When a surface Al atom (bonded to 5 O, and to F of the adsorbate; 0.9 Å below the adsorbate-free surface's top heavy atom) beside intact adsorbed WF6 on bare a-Al2O3 (adsorbed at an areal density of 0.90/nm²) is calculated with r2SCAN+rVV10 (remark: one small patch, and a learned potential made the glass; partly dissociated, with a bond stretched by over 18%; at best metastable, as a reacted form is lower), the Al-O bond length (min) is 1.79 angstrom, the length of the longest aluminum–oxygen bond is 1.96 angstrom and the distance from surface Al to the bonded F atom of the adsorbate is 1.96 angstrom.